First-principles data

crystal & space group & theory & result \\
\hline
CaRhNiGa2 & I-4m2 & AM05 & volume 17.0 Å³ per atom \\
Ca2AuB & R3m & rSCAN & density of states within about 0.2 eV of the Fermi level 0.626 states/eV per atom; mean Fermi velocity 4.091 10⁵ m/s \\